Calculated properties

When trifluoroacetylacetone (enol) adsorbed on α-cristobalite SiO2(101) with 2.4 OSiMe3 and 2.4 OH per nm² (coverage 0.61 per nm², intact) is calculated with r²SCAN+rVV10 (remark: distant slab atoms move, so it may depend on the cell's size; one of several forms of this termination; at best metastable, as a reacted form is lower in r2SCAN+rVV10), the shortest hydrogen bond (O-H···O, from the surface's H to the acceptor) is 1.74 Å, the largest change in C-C bond length on adsorption is -0.016 Å and the largest change in C-O bond length on adsorption is 0.013 Å.